Computed values

Formula & System & Theory & Remark & Result \\
\hline
amorphous multicomponent oxide with In, Ga and Zn cations in a mole ratio of 2:2:1 & O atom (bonded to 2 In and 1 Ga at 1.81 to 2.09 Å), pristine structure from quench run 6 & HSE06 on r2SCAN geometries & such values missed their lab check; a learned potential made the glass & quadrupole coupling C_Q of ¹⁷O 5.47 MHz \\
beta-silicon nitride & phosphorus-on-nitrogen substitution, N site, CN = 3 (Si), d$_{avg}$ = 1.73 Å, M = 0 μB (q = +2), 1 μB (q = +1) & DD-r2SCAN & one charge is never the lowest (negative U); such values missed their lab check & relaxation energy (charge +2, from the geometry of charge +1) 1.75 eV; Huang Rhys factor (charge +2, from the geometry of charge +1) 26; effective phonon energy (charge +2, along the +2/+1 configuration coordinate) 63 meV; relaxation energy (charge +1, from the geometry of charge +2) 2.18 eV; Huang Rhys factor (charge +1, from the geometry of charge +2) 68; effective phonon energy (charge +1, along the +2/+1 configuration coordinate) 30 meV \\
alpha-quartz silica & fluorine-on-oxygen substitution paired with a phosphorus-on-silicon substitution, charge -1, spin 1/2, about C1 symmetry, nucleus: F with 1 Si at 1.69 Å, part of the defect, 2.64 Å from the atom with the most spin & DD-PBE0 on HSE06 geometries & this charge is never the stable one & isotropic ¹⁹F hyperfine coupling a 164 MHz; axial ¹⁹F hyperfine coupling b (A∥ = a + 2b) 65.6 MHz; net spin on the atom (in its Voronoi cell) 0.042 electrons \\
amorphous multicomponent oxide with In, Ga and Zn cations in a mole ratio of 4:1:1 & Ga atom (neighbours O at 1.85, 1.86, 1.93 and 2.24 Å; H at 1.69 Å; nearest metal In at 3.08 Å; 1.69 Å from the defect) at an O vacancy holding one H (charge +1; as H on metal; the missing O was bonded to 2 In and 2 Ga; nearest metals Ga at 1.8 Å, Ga at 2.0 Å, In at 2.3 Å, In at 2.4 Å and Ga at 3.4 Å) & HSE06 on r2SCAN geometries & such values missed their lab check; a learned potential made the glass & quadrupole coupling C_Q of ⁷¹Ga -22.6 MHz; field-gradient asymmetry η 0.42 \\
Ge(100)-(2×1), with one H on each dimer atom & band of the Ge-N stretch of N bonded to two C and Ge (mixed with the skeletal bend at N bonded to two C and Ge; one mode per cell) at the reacting site after the step Ge-H* + SiMe3(NMe2) → Ge-NMe2* + SiHMe3, 1.3 nm² cell & DFT (PBEsol) & not checked against measurements; the product may have lower forms & infrared intensity (per cell, field normal to the surface) 6.6 km/mol \\
H interstitial in amorphous In-Ga-Zn-O (In:Ga:Zn = 2:1:3) & - & hybrid DFT (HSE06) & a learned potential made the glass; probably too shallow; leaves out levels buried in the valence band & standard deviation over sites of the filled Kohn-Sham level of H (charge -1) 0.21 eV \\
amorphous InGaZnO4 (cooled at 3 K/ps) & O atom (bonded to 1 In, 2 Ga and 1 Zn at 1.84 to 2.39 Å), defect-free, quenched sample 1 & DFT (r2SCAN) & such values missed their lab check; a learned potential made the glass & quadrupole coupling C_Q of ¹⁷O 3.20 MHz; field-gradient asymmetry η 0.87 \\
gaseous W(CO)4(NH3) & name: amminetetracarbonyltungsten & ωB97M-V without VV10//ωB97X-D3(BJ) & not checked against measurements & mean static electronic polarizability 18.7 Å³ \\
silicon & substitutional silver atom, charge -1, spin 1, about C3v symmetry, nucleus: Si with 3 Si at 2.32 Å and 1 Ag at 2.41 Å, 2.41 Å from the atom with the most spin & DD-PBE0 on HSE06 geometries & the ground state is unsure & net spin on the atom (in its Voronoi cell) 0.017 electrons \\
F/TiN(100) at a coverage of 8.4 atoms/nm² on the initially bare surface & recoil ejection of F from the surface, primary knock-on atom F in the topmost position, 1 F–Ti bond to the slab, directed along the normal toward vacuum, 0.71 nm² cell, 0 K & RPBE on r2SCAN geometries & not checked against measurements & frozen-atom removal energy (to take neutral F far away with every atom frozen) 5.44 eV \\
product complex of the gas-phase ligand exchange AlH(CH3)2 + AlH3 → AlH2(CH3) + AlH2(CH3) & multiplicity = 1 & r2SCAN-D4//ωB97X-D3(BJ) & not checked against measurements & enthalpy at 298 K relative to the separated reactants -157.0 kJ/mol \\
dangling bond on nitrogen bridging two silicon atoms, with hydrogen introduced, near the interface of a Si$_3$N$_4$ film on (001)-oriented Si & 4.4 Å deep in a-Si$_3$N$_4$, measured from interface 1 & hybrid DFT (HSE06) & one site in one model; a lower structure may be missing; not checked against measurements & binding energy (positive if bound) relative to a free H atom (charge 0 before and after) 4.61 eV; binding energy (positive if bound) relative to a free H atom (Fermi level at the VBM of Si) 4.52 eV; binding energy (positive if bound) relative to a free H atom (Fermi level at mid-gap of Si) 3.95 eV; binding energy (positive if bound) relative to a free H atom (Fermi level at the CBM of Si) 3.39 eV \\